compound  space group  case  functional  remark  energy of formation [eV]
monoclinic AuGa5Te8  #5  neutral interstitial Te, vs. pure elements, 56 atoms/cell  DFT-r2SCAN  -  2.01
triclinic Ga5InSb6  #1  neutral Ga antisite on the Sb site (site 3 of 6), vs. pure elements, 24 atoms/cell  DFT-r2SCAN  doubtful  1.15